elementary step CHCCHCC* → CHCC* + CHC* over the Al/Ir termination of IrAl(110) after deposition of 15.6 Al atoms per nm², cell cross-section 1.02 nm^2; optB88-vdW//rev-vdW-DF2 (remark: not checked against measurements; the surface itself rearranges; the products may have a lower form, or attract); reaction energy E_rxn, non-interacting separate adsorbates 0.98 eV
amorphous InGaZnO4 (cooled at 3 K/ps), O atom (of a hydroxyl; neighbours Zn at 2.00 Å (which has 5 O), Zn at 2.05 Å (4 O), In at 2.21 Å (5 O); H at 1.001 Å; 1.0 Å from the defect) at interstitial H (charge +1; as a hydroxyl; nearest metals Zn at 2.4 Å, Zn at 2.4 Å, In at 2.5 Å, Ga at 2.6 Å and Ga at 2.9 Å), 1 eV broadening, energy scale calibrated to ZnO's measured peak; LAK with a full core hole on r2SCAN geometries (remark: such values missed their lab check; a learned potential made the glass; includes a lasting rearrangement of the glass); oxygen K-edge XAS onset (0.25 Mb cross-section threshold) 534.01 eV; spectral centroid E_c of the oxygen K-edge absorption in the range 528 to 548 eV 539.45 eV; 1st peak energy in O K-XANES (of 2 peaks) 538.0 eV; O K-edge XAS peak position (peak 2 of 2) 546.8 eV
wet-etch step in which HF in water breaks the Si-O bond of the SiO₂ cluster model Si(OH)F₂-OSiH₃, 6 added explicit waters, c(etchant) = 1 mol/L, along the associative path; LC-ωPBE-D3(BJ)/SMD//B3LYP-D4 (remark: this method missed its lab check; in ωB97M-V/SMD it lies below a neighboring minimum, so is no barrier from that side); free energy of the hydrogen-transfer transition state TS2 with respect to the isolated reactants at 25 °C 30.9 kJ/mol
tetragonal HfO₂ (P42/nmc) with cation sites 3.12% occupied by Ca and O sites 1.56% vacant for compensation and 3.12% vacant uncompensated, no applied stress, one SQS realization with cell contents Hf₃₁CaO₆₁; DFT-r2SCAN (remark: the same calculation in r2SCAN+rVV10 missed its lab check; the tetragonal cell is distorted, and is tetragonal only on average); energy relative to the polar orthorhombic Pca2_1 phase 48.6 meV per formula unit
bromellite (beryllium oxide), interstitial B, defect charge +3, conc. 1E20 cm-3, w/o free-carrier scattering, directional avg.; r2SCAN + T-matrix and Boltzmann transport (remark: this method missed its lab check on dopants that give free carriers; the defect's scattering is probably a little low); lattice thermal conductivity (LTC) at T = 200 K 218 W/(m·K); lattice thermal conductivity (LTC) at T = 400 K 114 W/(m·K); lattice thermal conductivity (LTC) at T = 600 K 82.9 W/(m·K)
interstitial H at the (011) twin boundary in monoclinic HfO2, defect charge +1, 1 atom per 1.13 nm² of GB plane; DFT-r2SCAN (remark: not checked against measurements; no finite-size charge correction; the two grains differ in potential); segregation energy for the energetically preferred site, interstitial solute in bulk HfO₂ as reference (negative = stable segregation) -0.36 eV
amorphous In-Ga-Zn oxide (In:Ga:Zn = 10:1:1), In atom (bonded to 6 O; 3.48 Å from the defect) at an O vacancy (charge +2; the missing O was bonded to 2 In and 1 Ga; nearest metals Ga at 2.1 Å, In at 2.4 Å, In at 2.4 Å, Zn at 2.9 Å and In at 3.5 Å); HSE06 on r2SCAN geometries (remark: such values missed their lab check, which had only other elements; a learned potential made the glass); ¹¹⁵In nuclear quadrupole coupling constant (C_Q) -149 MHz
the reaction Ir(cod)(Cp)* → Ir(Cp)* + cod* on Ir(211) precovered with 7.7 CO per nm², 1.82 nm² cell, cod: 1,5-cyclooctadiene; optB88-vdW//rev-vdW-DF2 (remark: the same calculation in rev-vdW-DF2 missed its lab check on clean surfaces' barriers; the barrier may be too high, as the path starts above the reactants' lowest state; no saddle was found on the path); E_max(proposed path) − E(adsorbed reactant) 5.85 eV; top of the proposed energy profile, with the gas-phase reactant as the zero of energy 4.03 eV
amorphous In-Zn-O with In:Zn = 2:1, In atom (bonded to 4 O; 3.47 Å from the defect) at interstitial H (charge -1; as H on metal; nearest metals In at 1.8 Å, In at 1.8 Å, In at 3.2 Å, In at 3.5 Å and In at 3.6 Å); DFT-r2SCAN (remark: not checked against measurements; a learned potential made the glass; usually not the lowest form at this charge; includes a lasting rearrangement of the glass; without the cell's charged background, about 0.2 eV higher per unit of positive charge; with the core hole its sign may differ); initial-state In 1s core-level binding energy shift relative to the In average in the defect-free film -0.01 eV; In 1s binding energy shift in the initial-state approximation, relative to the same atom without the defect -0.17 eV
Hf₂Si₂O₅N₂ (amorphous), reaction Si-O + H2 → Si-H + H-O of one molecule with one Si-O bond, attack on Si bonded to 2 O and 2 N at one representative 1.66 Å bond, displacing O bonded to 1 Si and 2 Hf at 92° and 97° to the breaking bond; transition-state theory on r2SCAN+rVV10 (remark: not checked against measurements; a learned potential made the glass; other bonds change too; the highest of 2 saddles; no tunnelling or back reaction); base-10 logarithm of the ZPE-inclusive rate prefactor in s⁻¹ at 25 °C 12.6; base-10 logarithm of the ZPE-inclusive rate prefactor in s⁻¹ at 400 °C 12.4; base-10 logarithm of the ZPE-inclusive rate prefactor in s⁻¹ at 900 °C 12.3
a shorted capacitor of wurtzite Al0.86B0.14N (0001) between Ir(111) electrodes, 8 cation planes thick, ordered alloy with zigzag chains of the rarer cation, fcc Ir strained to fit the film, abrupt single-domain model; LDA on r2SCAN+rVV10 geometries (remark: the same calculation in r2SCAN+rVV10 missed its lab check; includes any change in the interface's bonding); switching-induced shift of the electron injection barrier (P away from minus toward the electrode) 0.64 eV
A-type lanthanum oxide, substitutional Zn impurity at the La site, charge +2, spin 3/2, about C3v symmetry, nucleus: Zn with 4 O at 2.00 to 2.06 Å, part of the defect, 3.36 Å from the atom with the most spin; PBEsol on HSE06 geometries (remark: a lower, rearranged state exists; the ground state is unsure); eQV_zz/h (⁶⁷Zn) 18.9 MHz; ∫(ρ↑ − ρ↓) dV over the atom's Voronoi cell -0.006 electrons